1. Be₂Cd₂S₃Se (R3m), under uniaxial strain of -1% in the [11̄00] direction: r2SCAN strain energy 0.448 meV/atom, longitudinal stress in uniaxial tension (+) or compression (−) -0.707 GPa